First-principles data

At the r²SCAN ΔSCF on HSE06 geometries level, an O atom (bonded to 2 Zn at 1.94 to 2.00 Å and 2 In at 2.21 to 2.25 Å; 1.4 Å into the amorphous InGaZn4O7 from the interface) in a stack of a-Al2O3-coated a-InGaZn4O7 (remark: atoms' shifts narrowly missed their lab check; one small model of the interface) shows a ΔBE(O 1s) vs. the amorphous InGaZn4O7 interior mean of 0.27 eV.
According to rev-vdW-DF2, Al(C2H5)(CH3)(a) → Al(CH3)(a) + C2H5(a) at the Al-terminated Al3Ta(110) surface has a TS Al···C distance (bond cleavage) of 2.82 Å, a rigid-slab imaginary frequency at the first-order saddle point, given as a positive number of 17 cm^-1, a total net Bader charge of the adsorbed species in the TS geometry of -0.45 e and an E_ZPE(TS) − E_ZPE(IS) of -0.01 eV.
At the r²SCAN+rVV10//rev-vdW-DF2 level, SiIOCH3(a) → CH3O(a) + SiI(a) at the Si-terminated NbSi2(10-12) surface (remark: not checked against measurements; the surface itself rearranges; a pose with a barely broken bond is lower) shows a reaction energy E_rxn, non-interacting separate adsorbates of -0.83 eV.
According to ωB97M-V/SMD//B3LYP-D4, Si-Si oxidation in Si(GeH3)(SiH3)(OH)-SiH3 (SiGe model cluster) by H2O2(aq) (3 additional explicit water molecules, 1 M etchant, stepwise oxidation) (remark: this method missed its lab check) has a gas-phase electronic term ΔE‡_gas of the Gibbs energy of activation at 25 °C of 5.9 kJ mol⁻¹, an implicit solvation term in ΔG‡ (25 °C) of 39.1 kJ mol⁻¹, a zero-point vibrational energy (ZPVE) contribution to the Gibbs energy of activation at 25 °C of 2.3 kJ mol⁻¹, a thermal enthalpy contribution to the Gibbs free energy of activation at 25 °C of -3.7 kJ mol⁻¹ and an entropic contribution (−TΔS‡) to the Gibbs free energy of activation at 25 °C of 62.3 kJ mol⁻¹.
At the RPBE level, Cl replacing Ni at the Σ5 (310) symmetric tilt boundary about [001] in fluorite-structured NiSi2 (one impurity atom per 0.92 nm²) (remark: not checked against measurements; the solute relaxes over 1 Å off that site) shows an energy of the solute at its most stable segregation site minus that on a substitutional site in bulk NiSi2 of -2.79 eV.
At the DD-RSH-CAM level, a K_i center in 3C-SiC (remark: a lower state may be missing; this method missed its lab check on levels) shows a 300 K emission peak width (FWHM) for capture of a VBM hole by the 0 charge state of 0.32 eV.
According to PBEsol + non-self-consistent spin-orbit coupling on rescaled r²SCAN geometries, a freestanding 1.76-nm-thick (111)-oriented thin film of Rh (Fm-3m) (conduction along [10-1] at 300 K, 8 atomic planes thick) (remark: not checked against measurements; the relaxation wasn't fully converged; functionals differ widely on its moments) has a ballistic electrical conductance per unit width with a rigid -0.2 eV shift of the Fermi level of 45.6 G₀/nm, a ballistic electrical conductance per unit width with a rigid -0.1 eV shift of the Fermi level of 41.5 G₀/nm, a ballistic electrical conductance per unit width with a rigid +0.1 eV shift of the Fermi level of 41.5 G₀/nm and a ballistic electrical conductance per unit width with a rigid +0.2 eV shift of the Fermi level of 40.9 G₀/nm.
At the r²SCAN+rVV10 level, single Na atom on freestanding pristine monolayer HfSe2 in the 1T phase (at its adsorption site) shows a Bader effective charge of Na, positive for electron loss of 0.90 e and a nearest-neighbor Na–Se distance of 2.83 Å.